r2SCAN gives a neutral Ca-on-Ru antisite in CaRu2BGe2 (space group P4/mmm) (24-atom cell, from the pure elements) a formation energy of 2.76 eV.
LDA predicts that a neutral P vacancy (next to 6 Ir and 3 Mg) in MgIrP (space group P31m) (27-atom cell, from the pure elements) (remark: doubtful: it includes the strain energy of another functional's geometry) has a formation energy of 0.34 eV.
r2SCAN predicts that a neutral selenium vacancy defect (site 3 of 4) in a sheet of WV3Se8 (36-atom supercell, referenced to the pure elements) (remark: doubtful: it includes the strain energy of another functional's geometry) has a formation energy of 2.19 eV.
AM05 predicts that a neutral Nb vacancy (site 1 of 5) in Nb14MoRh (space group P4/mmm) (32-atom cell, from the pure elements) (remark: doubtful: it includes the strain energy of another functional's geometry) has a formation energy of 3.46 eV.
MACE-MPA-0 (machine-learned potential) predicts that neutral antisite rhodium on the cobalt sublattice (next to 8 Co and 4 Pt) in tetragonal RhCo5Pt2 (space group I4/mmm) (32-atom supercell, referenced to the pure elements) has a formation energy of 0.04 eV.
HSE06 predicts that a neutral selenium vacancy defect (site 3 of 3) in monoclinic Sc6PtSe5 (space group C2/m) (36-atom supercell, referenced to the pure elements) (remark: doubtful: it includes the strain energy of another functional's geometry) has a formation energy of 4.47 eV.
SCAN+rVV10 predicts that a neutral oxygen vacancy defect (next to 3 Mg and 1 Sn) in monoclinic Mg4SnSiO8 (space group C2/m) (28-atom supercell, referenced to the pure elements) (remark: doubtful: it includes the strain energy of another functional's geometry) has a formation energy of 4.99 eV.
r2SCAN gives a neutral carbon self-interstitial in Ti2CSi MAX phase (32-atom supercell, referenced to the pure elements) a formation energy of 0.62 eV.
PET-MAD-S 1.6 (machine-learned potential) predicts that a neutral germanium vacancy defect (next to 6 Zr) in hexagonal HfZrCGe (space group P-6m2) (32-atom supercell, referenced to the pure elements) has a formation energy of 1.53 eV.
HSE06 gives a neutral Cd-on-Zn antisite (site 5 of 5) in MgCd2Zn5O8 (space group Pm) (32-atom cell, from the pure elements) (remark: doubtful: it includes the strain energy of another functional's geometry) a formation energy of 1.20 eV.
MACE-MPA-0 (machine-learned potential) gives a neutral barium vacancy defect (site 2 of 2) in rhombohedral Ba2PtNi (space group R3m) (28-atom supercell, referenced to the pure elements) a formation energy of 1.83 eV.
r²SCAN+D3(BJ)-ATM gives neutral antisite niobium on the tantalum sublattice in cubic TaNb6In (space group Pm-3) (32-atom supercell, referenced to the pure elements) (remark: doubtful: it includes the strain energy of another functional's geometry) a formation energy of 0.14 eV.
r2SCAN predicts that neutral antisite silver on the antimony sublattice (site 1 of 2) in trigonal silver antimony ditelluride (AgSbTe2) (space group P-3m1) (36-atom supercell, referenced to the pure elements) has a formation energy of -0.76 eV.
r²SCAN+SOC predicts that neutral antisite silicon on the arsenic sublattice in hexagonal MgRh6SiAs3 (space group P-6m2) (33-atom supercell, referenced to the pure elements) (remark: doubtful: it includes the strain energy of another functional's geometry) has a formation energy of -0.60 eV.
BEEF-vdW gives neutral interstitial hydrogen in rhombohedral La2Rh3Zn (space group R-3m) (24-atom supercell, referenced to the pure elements) (remark: doubtful: it includes the strain energy of another functional's geometry) a formation energy of 0.18 eV.
N12 predicts that a neutral Fe-on-Nb antisite in NbFeCo4 (space group F-43m) (24-atom cell, from the pure elements) has a formation energy of 1.74 eV.
HSE06 gives a neutral yttrium vacancy defect (next to 1 Ge and 6 Pd) in orthorhombic Y4Pd3Ge (space group Pmm2) (32-atom supercell, referenced to the pure elements) (remark: doubtful: it includes the strain energy of another functional's geometry) a formation energy of 2.94 eV.
r²SCAN+SOC predicts that a neutral tellurium vacancy defect in orthorhombic Ba4BiTeO (space group Cmcm) (28-atom supercell, referenced to the pure elements) (remark: doubtful: it includes the strain energy of another functional's geometry) has a formation energy of 4.61 eV.
r2SCAN predicts that neutral antisite niobium on the aluminum sublattice (site 3 of 3) in orthorhombic NbCo6Al5 (space group Cmmm) (36-atom supercell, referenced to the pure elements) (remark: doubtful: it includes the strain energy of another functional's geometry) has a formation energy of 0.72 eV.
MACE-MPA-0 (machine-learned potential) predicts that a neutral As-on-S antisite in a sheet of SiAsS (36-atom cell, from the pure elements) has a formation energy of 1.56 eV.
r2SCAN predicts that a neutral Ta-on-Ru antisite in TaRu3 (space group P63/mmc) (24-atom cell, Ru-rich) has a formation energy of 0.39 eV.
WC predicts that a neutral Ta vacancy (site 2 of 2) in Ta4InC2P (space group P-6m2) (32-atom cell, from the pure elements) (remark: doubtful: it includes the strain energy of another functional's geometry) has a formation energy of 2.74 eV.
PBEsol gives neutral interstitial oxygen in orthorhombic W3MoSi8 (space group Cmmm) (24-atom supercell, referenced to the pure elements) a formation energy of 1.24 eV.
PBEsol predicts that a neutral gold vacancy defect in trigonal Au2In6Sn (space group P-3m1) (36-atom supercell, referenced to the pure elements) has a formation energy of 1.26 eV.
r2SCAN gives neutral antisite magnesium on the barium sublattice in tetragonal Ba2MgAg7 (space group P-4m2) (30-atom supercell, referenced to the pure elements) a formation energy of 1.79 eV.
TM gives neutral antisite indium on the phosphorus sublattice (next to 3 Al and 1 In) in trigonal InAl3P2Sb2 (space group P3m1) (32-atom supercell, referenced to the pure elements) (remark: doubtful) a formation energy of 2.75 eV.
r2SCAN predicts that a neutral cesium vacancy defect in trigonal CsCu3S2 (space group P-3m1) (36-atom supercell, referenced to the pure elements) has a formation energy of 3.46 eV.
rMS-RPBEl predicts that a neutral Co vacancy in Co4InSe8 (space group F-43m) (26-atom cell, from the pure elements) (remark: doubtful: it includes the strain energy of another functional's geometry) has a formation energy of 2.65 eV.
r2SCAN gives a neutral arsenic vacancy defect (site 1 of 2) in orthorhombic Ga5NAs4 (space group Imm2) (30-atom supercell, referenced to the pure elements) a formation energy of 2.98 eV.
r2SCAN predicts that a neutral Cu interstitial in GaN (space group P42/mnm) (32-atom cell, Ga-rich) has a formation energy of 4.94 eV.
vdW-DF2 predicts that a neutral copper vacancy defect (next to 10 Cu) in triclinic CaCu11Si (space group P-1) (26-atom supercell, referenced to the pure elements) (remark: doubtful: it includes the strain energy of another functional's geometry) has a formation energy of -0.02 eV.
r²SCAN+D3(BJ) gives neutral antisite selenium on the tungsten sublattice (next to 4 S and 2 Se) in orthorhombic W2S3Se (space group Imm2) (24-atom supercell, referenced to the pure elements) a formation energy of 6.30 eV.